DFT results

Within r²SCAN+rVV10 on rescaled rev-vdW-DF2 geometries, migration of the N atom deeper into RuAl at its Al-terminated (100) surface (N coverage 1.4 atoms/nm², from the most stable surface site to the most stable subsurface site up to 2.15 Å deep) (remark: not checked against measurements) is found to have an overall ΔE‡ (no ZPE correction) of 3.10 eV.

Within r²SCAN on r²SCAN+rVV10 geometries, the reaction Si-CH3 + NH3 → Si-NH2 + CH4 of one molecule with one Si-CH3 bond in methylated silica glass (SiCOH) with three Si atoms per methyl group (simulation cell Si30C10O55H30) (one bond chosen for product stability, 1.83 Å long, coordination 3 O + 1 C at the attacked Si and 3 H + 1 Si at the leaving C, angles to the bond at that C 109°, 112°, 113°) (remark: the same calculation in r2SCAN+rVV10 missed its lab check on reaction energies; the glass is a bond-switching model) is found to have an energy of reaction (referenced to the free gas and pristine glass, with the byproduct desorbed to the gas phase, negative when favorable) of -0.89 eV.

Within r2SCAN meta-GGA, an In atom (bonded to 5 O; 3.59 Å from the defect) at an O vacancy holding one H (charge +1; as H on metal; the missing O was bonded to 2 In and 1 Zn; nearest metals In at 2.0 Å, Zn at 2.1 Å, In at 2.1 Å, Ga at 3.5 Å and In at 3.5 Å) in amorphous InGaZnO_x (In/Ga/Zn molar ratio 4/2/3) (remark: not checked against measurements; a learned potential made the glass; without the cell's charged background, about 0.2 eV higher per unit of positive charge; with the core hole its sign may differ) is found to have an In 1s XPS binding energy shift (initial-state approximation) referenced to the mean of all In sites in the defect-free film of 0.24 eV and an initial-state ΔBE(In 1s) vs. the same atom without the defect of 0.33 eV.

Within r2SCAN meta-GGA, diffusion of interstitial nitrogen in molybdenum (path: the lowest for long-range travel) (remark: the same calculation in PBEsol missed its lab check) is found to have a ΔVm (> 0 if the migration barrier rises under compression) of 1.5 Å3, a biaxial strain sensitivity of the activation energy for migration, (110) plane, tension positive, signed minimum over orientations of -51 meV/%, a highest slope of migration energy vs. tensile biaxial strain in the (110) plane among hop orientations of 18 meV/%, a smallest signed change in migration barrier per unit tensile strain over all orientations, uniaxial stress along [100] of -43 meV/% and an upper limit over orientations of the slope of hopping barrier versus tensile strain, uniaxial loading along [100] of 48 meV/%.